Relaxed structures from a DFT study of Ge at the coincidence interface of Ru(0001) with N-terminated TiN(111)

They can include metastable forms and reference structures, such as a clean host or a free molecule. Learned potentials proposed many of the starting structures, and made any amorphous part.

A slab (GeN52Ru95Ti39), relaxed in r2SCAN with the first 42 atoms held:
187
Lattice="10.8172 0 0 -5.4086 9.368 0 0 0 32.32" pbc="T T F"
Ti 9.144 0.447 12.426
Ti 2.055 4.119 12.426
Ti -0.004 6.265 12.419
Ti 2.906 6.959 12.419
Ti -2.037 8.423 12.426
Ti 0.85 9.132 12.419
Ti 4.148 1.972 12.506
Ti 7.049 2.635 12.461
Ti -0.861 3.333 12.506
Ti 4.997 4.84 12.461
Ti -2.885 5.514 12.461
Ti 5.874 7.683 12.506
Ti 1.251 1.207 12.551
N 6.66 4.33 13.327
N 5.814 1.442 13.391
N 8.689 2.129 13.389
N 3.739 3.672 13.389
N -1.234 5.041 13.391
N 4.582 6.506 13.391
N -3.267 7.187 13.389
N 2.965 0.698 13.546
N 0.834 2.946 13.546
N 1.654 5.78 13.539
N -0.399 7.939 13.539
N 2.498 8.637 13.539
N 5.362 9.345 13.546
Ru 1.289 4.349 15.199
Ru -1.455 8.971 15.199
Ru 3.919 9.037 15.199
Ru 2.671 1.917 15.264
Ru 5.382 1.933 15.306
Ru 8.087 2.047 15.318
Ru -0.074 2.081 15.264
Ru 3.969 4.234 15.318
Ru 6.66 4.33 15.319
Ru -1.444 4.422 15.306
Ru 2.573 6.64 15.287
Ru 5.222 6.634 15.306
Ru -2.895 6.707 15.318
Ru -0.114 6.713 15.287
Ru -4.252 8.99 15.264
Ru 1.293 9.004 15.287
N 0.007 0.008 6.517
N 2.911 0.729 6.517
N 5.824 1.448 6.506
N 8.743 2.166 6.507
N 0.835 2.884 6.517
N 3.744 3.607 6.507
N 6.66 4.33 6.499
N -1.245 5.047 6.505
N 1.667 5.767 6.503
N 4.581 6.494 6.505
N -3.325 7.216 6.507
N -0.416 7.935 6.503
N 2.503 8.655 6.503
Ti 1.251 7.452 7.244
Ti 4.575 0.246 7.261
Ti 7.489 0.969 7.254
Ti -0.415 1.687 7.272
Ti 2.499 2.409 7.272
Ti 5.411 3.13 7.253
Ti 8.323 3.847 7.253
Ti 0.421 4.567 7.26
Ti 3.334 5.291 7.253
Ti 6.246 6.011 7.253
Ti -1.662 6.728 7.253
Ti 4.165 8.176 7.261
Ti -3.741 8.892 7.273
N 9.162 0.487 8.803
N 1.251 1.207 8.825
N 4.157 1.929 8.805
N 7.078 2.651 8.794
N -0.827 3.363 8.805
N 2.081 4.084 8.803
N 4.997 4.807 8.794
N -2.913 5.531 8.794
N 0.001 6.249 8.788
N 2.918 6.971 8.788
N 5.832 7.698 8.805
N -2.081 8.418 8.803
N 0.834 9.136 8.788
Ti 0.008 0.006 9.946
Ti 2.913 0.732 9.946
Ti 5.809 1.436 9.916
Ti 8.737 2.157 9.917
Ti 0.833 2.884 9.945
Ti 3.74 3.618 9.917
Ti 6.66 4.329 9.888
Ti -1.226 5.04 9.916
Ti 1.673 5.784 9.905
Ti 4.579 6.513 9.916
Ti -3.314 7.215 9.917
Ti -0.405 7.922 9.905
Ti 2.486 8.652 9.905
N 4.578 0.24 11.143
N 7.493 0.962 11.126
N 5.407 3.124 11.11
N 8.33 3.847 11.11
N 0.425 4.571 11.143
N 3.327 5.292 11.126
N 6.242 6.017 11.11
N -1.657 6.735 11.126
N 1.251 7.452 11.139
N 4.159 8.178 11.142
N -0.403 1.688 11.177
N 2.495 2.4 11.176
N -3.747 8.901 11.176
Ru 2.593 0.417 17.334
Ru 5.293 0.413 17.346
Ru 8.015 0.431 17.335
Ru 1.26 2.765 17.334
Ru -0.087 5.107 17.346
Ru 2.6 5.102 17.336
Ru -1.461 7.455 17.335
Ru 1.247 7.451 17.333
Ru 3.948 7.466 17.346
Ru -0.105 0.435 17.351
Ru 3.947 2.748 17.366
Ru -1.44 2.775 17.364
Ru 6.663 2.772 17.374
Ru -2.816 5.111 17.373
Ru 5.307 5.103 17.375
Ru -4.176 7.462 17.363
Ru -0.103 1.989 19.488
Ru 2.599 1.976 19.501
Ru 5.308 1.981 19.485
Ru 8.011 1.991 19.494
Ru -1.46 4.336 19.483
Ru 1.252 4.325 19.471
Ru 3.953 4.32 19.486
Ru 6.654 4.326 19.496
Ru -2.818 6.667 19.483
Ru -0.109 6.668 19.469
Ru 2.599 6.665 19.465
Ru 5.294 6.665 19.494
Ru -4.168 9.011 19.488
Ru -1.462 9.006 19.471
Ru 1.246 9.013 19.466
Ru 3.949 9.017 19.469
Ru -0.111 0.422 21.646
Ru 2.599 0.423 21.633
Ru 5.299 0.418 21.634
Ru 8.001 0.421 21.625
Ru -1.463 2.767 21.627
Ru 1.244 2.768 21.633
Ru 3.94 2.76 21.639
Ru 6.655 2.76 21.642
Ru -2.813 5.11 21.635
Ru -0.109 5.107 21.642
Ru 2.588 5.109 21.63
Ru 5.296 5.112 21.642
Ru -4.167 7.448 21.628
Ru 1.243 7.449 21.63
Ru 3.942 7.446 21.63
Ru -1.462 7.451 21.637
Ru -0.114 1.978 23.737
Ru -4.173 9.012 23.737
Ru 3.946 9.01 23.732
Ru 2.588 1.981 23.775
Ru 5.294 1.984 23.766
Ru 8.003 1.982 23.774
Ru -1.469 4.324 23.773
Ru 1.241 4.323 23.77
Ru 3.944 4.323 23.766
Ru 6.645 4.324 23.768
Ru -2.821 6.665 23.774
Ru -0.113 6.668 23.767
Ru 2.591 6.664 23.771
Ru 5.295 6.67 23.774
Ru -1.466 9.011 23.771
Ru 1.238 9.011 23.771
Ru 2.628 0.414 25.828
Ru 5.296 0.425 25.808
Ru 7.962 0.411 25.825
Ru -1.476 2.799 25.826
Ru 1.248 2.799 25.827
Ru 3.938 2.76 25.817
Ru 6.648 2.76 25.814
Ru -2.824 5.102 25.808
Ru -0.114 5.104 25.813
Ru 2.594 5.102 25.808
Ru 5.291 5.109 25.815
Ru -4.149 7.42 25.825
Ru -1.471 7.45 25.813
Ru 1.242 7.449 25.812
Ru 3.912 7.419 25.826
Ge -0.114 0.421 25.958

A slab (GeN52Ru96Ti39), relaxed in r2SCAN with the first 42 atoms held:
188
Lattice="10.8172 0 0 -5.4086 9.368 0 0 0 32.32" pbc="T T F"
Ti 9.144 0.447 12.426
Ti 2.055 4.119 12.426
Ti -0.004 6.265 12.419
Ti 2.906 6.959 12.419
Ti -2.037 8.423 12.426
Ti 0.85 9.132 12.419
Ti 4.148 1.972 12.506
Ti 7.049 2.635 12.461
Ti -0.861 3.333 12.506
Ti 4.997 4.84 12.461
Ti -2.885 5.514 12.461
Ti 5.874 7.683 12.506
Ti 1.251 1.207 12.551
N 6.66 4.33 13.327
N 5.814 1.442 13.391
N 8.689 2.129 13.389
N 3.739 3.672 13.389
N -1.234 5.041 13.391
N 4.582 6.506 13.391
N -3.267 7.187 13.389
N 2.965 0.698 13.546
N 0.834 2.946 13.546
N 1.654 5.78 13.539
N -0.399 7.939 13.539
N 2.498 8.637 13.539
N 5.362 9.345 13.546
Ru 1.289 4.349 15.199
Ru -1.455 8.971 15.199
Ru 3.919 9.037 15.199
Ru 2.671 1.917 15.264
Ru 5.382 1.933 15.306
Ru 8.087 2.047 15.318
Ru -0.074 2.081 15.264
Ru 3.969 4.234 15.318
Ru 6.66 4.33 15.319
Ru -1.444 4.422 15.306
Ru 2.573 6.64 15.287
Ru 5.222 6.634 15.306
Ru -2.895 6.707 15.318
Ru -0.114 6.713 15.287
Ru -4.252 8.99 15.264
Ru 1.293 9.004 15.287
Ge 1.25 7.452 5.129
N 1.636 5.895 6.443
N -0.29 7.897 6.443
N 2.407 8.564 6.443
N 2.927 0.722 6.505
N 5.825 1.438 6.489
N 8.728 2.151 6.495
N 0.833 2.901 6.504
N 3.738 3.627 6.495
N 6.659 4.33 6.496
N -1.236 5.054 6.489
N 4.572 6.498 6.489
N -3.306 7.211 6.495
N 5.401 9.366 6.505
Ti 7.478 0.958 7.248
Ti 3.331 5.307 7.247
Ti -1.647 6.724 7.248
Ti 4.585 0.241 7.252
Ti -0.417 1.688 7.271
Ti 2.502 2.411 7.271
Ti 5.404 3.138 7.263
Ti 8.319 3.839 7.263
Ti 0.42 4.577 7.252
Ti 6.255 6.012 7.263
Ti 4.156 8.171 7.252
Ti -3.741 8.89 7.271
Ti 1.251 7.452 7.69
N 9.148 0.473 8.772
N 1.251 1.207 8.797
N 4.154 1.929 8.774
N 7.084 2.651 8.765
N -0.826 3.361 8.774
N 2.075 4.103 8.772
N 4.994 4.801 8.765
N -2.917 5.537 8.765
N -0.005 6.244 8.786
N 2.925 6.969 8.786
N 5.833 7.7 8.774
N -2.062 8.413 8.772
N 0.833 9.145 8.786
Ti 0.012 0.006 9.942
Ti 2.91 0.736 9.942
Ti 5.822 1.404 9.924
Ti 8.742 2.175 9.91
Ti 0.83 2.88 9.942
Ti 3.753 3.603 9.91
Ti 6.66 4.33 9.89
Ti -1.205 5.067 9.924
Ti 4.544 6.518 9.924
Ti -3.334 7.211 9.91
Ti 1.676 5.745 9.966
Ti -0.441 7.938 9.966
Ti 2.517 8.675 9.967
N 7.494 0.975 11.136
N 5.402 3.139 11.104
N 8.32 3.836 11.103
N 3.337 5.284 11.136
N 6.257 6.014 11.104
N -1.67 6.73 11.136
N 4.572 0.256 11.154
N -0.402 1.691 11.169
N 2.497 2.397 11.168
N 0.414 4.559 11.154
N 1.251 7.452 11.159
N 4.175 8.175 11.154
N -3.75 8.902 11.169
Ru -0.104 0.438 17.336
Ru 2.595 0.418 17.336
Ru 5.296 0.414 17.346
Ru 8.017 0.43 17.336
Ru 1.263 2.765 17.336
Ru -0.083 5.106 17.346
Ru 2.604 5.104 17.336
Ru -1.459 7.456 17.336
Ru 1.251 7.452 17.334
Ru 3.95 7.469 17.346
Ru -1.435 2.775 17.364
Ru 3.953 2.75 17.364
Ru 6.665 2.775 17.373
Ru -2.813 5.112 17.373
Ru 5.31 5.103 17.373
Ru -4.172 7.464 17.364
Ru -0.094 1.991 19.491
Ru 2.607 1.979 19.491
Ru 5.317 1.983 19.484
Ru 8.018 1.993 19.484
Ru -1.451 4.336 19.484
Ru 1.259 4.326 19.472
Ru 3.961 4.322 19.485
Ru 6.662 4.329 19.495
Ru -2.81 6.671 19.485
Ru -0.102 6.67 19.466
Ru 2.607 6.668 19.466
Ru 5.303 6.667 19.484
Ru -4.162 9.014 19.491
Ru -1.456 9.008 19.472
Ru 1.255 9.015 19.466
Ru 3.957 9.019 19.471
Ru -0.1 0.425 21.64
Ru 2.607 0.425 21.64
Ru 5.31 0.423 21.636
Ru 8.014 0.423 21.632
Ru -1.449 2.768 21.634
Ru 1.253 2.77 21.64
Ru 3.956 2.766 21.634
Ru 6.663 2.766 21.639
Ru -2.802 5.112 21.639
Ru -0.096 5.112 21.637
Ru 2.602 5.112 21.632
Ru 5.308 5.111 21.639
Ru -4.156 7.454 21.634
Ru -1.448 7.454 21.633
Ru 1.253 7.452 21.626
Ru 3.954 7.453 21.636
Ru -0.099 1.986 23.771
Ru 2.604 1.987 23.771
Ru 5.309 1.987 23.768
Ru 8.015 1.986 23.768
Ru -1.451 4.329 23.768
Ru 1.253 4.329 23.766
Ru 3.956 4.328 23.768
Ru 6.661 4.329 23.77
Ru -2.803 6.672 23.768
Ru -0.099 6.672 23.767
Ru 2.604 6.67 23.767
Ru 5.309 6.671 23.769
Ru -4.156 9.013 23.771
Ru -1.451 9.013 23.766
Ru 1.254 9.012 23.767
Ru 3.957 9.013 23.766
Ru -0.097 0.425 25.817
Ru 2.606 0.427 25.817
Ru 5.313 0.423 25.814
Ru 8.015 0.424 25.814
Ru -1.45 2.768 25.813
Ru 1.253 2.767 25.816
Ru 3.958 2.767 25.813
Ru 6.663 2.766 25.812
Ru -2.801 5.111 25.812
Ru -0.098 5.113 25.814
Ru 2.605 5.11 25.814
Ru 5.309 5.11 25.812
Ru -4.155 7.452 25.813
Ru -1.449 7.453 25.814
Ru 1.254 7.451 25.812
Ru 3.955 7.451 25.814
